Computed values

- cubic AlOs (Pm-3m), F bound to the Os vacancy: DFT (r2SCAN) (remark: not checked against measurements) log10 of the vacancies per host atom needed to trap half of the F (100 °C) -44.6, log10 of the vacancies per host atom needed to trap half of the F (400 °C) -25.2, log10 of the vacancies per host atom needed to trap half of the F (800 °C) -16.2
- tetragonal iridium oxide (P42/mnm), F bound to the Ir vacancy: RPBE on rescaled r2SCAN geometries (remark: not checked against measurements) log10 of the vacancies per host atom needed to trap half of the F (100 °C) -17.2, log10 of the vacancies per host atom needed to trap half of the F (400 °C) -9.7, log10 of the vacancies per host atom needed to trap half of the F (800 °C) -6.3
- tetragonal AlN2Ti (I41/amd), F bound to the Al vacancy: PBEsol on rescaled r2SCAN geometries (remark: not checked against measurements; the lone vacancy reconstructs, with one Ti atom moved from its own site to a site of Al) log10 of the vacancies per host atom needed to trap half of the F (100 °C) -15.6, log10 of the vacancies per host atom needed to trap half of the F (400 °C) -8.7, log10 of the vacancies per host atom needed to trap half of the F (800 °C) -5.5
- cubic AlIr (Pm-3m), F bound to the Al vacancy: r2SCAN+rVV10 on rescaled r2SCAN geometries (remark: not checked against measurements; the real crystal is probably full of vacancies, unlike this ideal one) log10 of the vacancies per host atom needed to trap half of the F (100 °C) -27.1, log10 of the vacancies per host atom needed to trap half of the F (400 °C) -15.0, log10 of the vacancies per host atom needed to trap half of the F (800 °C) -9.4
- tetragonal niobium trialuminide (I4/mmm), F bound to the Al vacancy, the lowest of the inequivalent Al sites: PBEsol on rescaled r2SCAN geometries (remark: not checked against measurements) log10 of the vacancies per host atom needed to trap half of the F (100 °C) -21.2, log10 of the vacancies per host atom needed to trap half of the F (400 °C) -12.1, log10 of the vacancies per host atom needed to trap half of the F (800 °C) -7.9
- tetragonal dititanium nitride (P42/mnm), F bound to the N vacancy: PBEsol on rescaled r2SCAN geometries (remark: not checked against measurements) log10 of the vacancies per host atom needed to trap half of the F (100 °C) -12.6, log10 of the vacancies per host atom needed to trap half of the F (400 °C) -6.9, log10 of the vacancies per host atom needed to trap half of the F (800 °C) -4.2
- cubic zirconium nitride (Fm-3m), F bound to the Zr vacancy: RPBE on rescaled r2SCAN geometries (remark: not checked against measurements) log10 of the vacancies per host atom needed to trap half of the F (100 °C) -20.4, log10 of the vacancies per host atom needed to trap half of the F (400 °C) -11.8, log10 of the vacancies per host atom needed to trap half of the F (800 °C) -7.9
- Ir (Fm-3m), F trapped at a vacancy: r2SCAN+rVV10 on rescaled r2SCAN geometries (remark: not checked against measurements) log10 of the vacancies per host atom needed to trap half of the F (100 °C) -57.7, log10 of the vacancies per host atom needed to trap half of the F (400 °C) -32.7, log10 of the vacancies per host atom needed to trap half of the F (800 °C) -21.2